Calculated properties

GLLB-SC gives ordered In0.125Ga0.625Al0.25P0.25As0.75 [Fmm2, #42] ((001)-plane biaxial strain: -1.5%) a calculated band gap of 1.55 eV.

r²SCAN gives silica (SiO2) [Cc, #9] ((001)-plane biaxial strain: +1.5%) a conduction-band effective mass of 0.56 m0. In the lab, SiO2 (amorphous) shows an electron mass of 0.5 m_e (film, tunnelling effective mass, thermally grown thin oxide, Fowler-Nordheim tunnelling).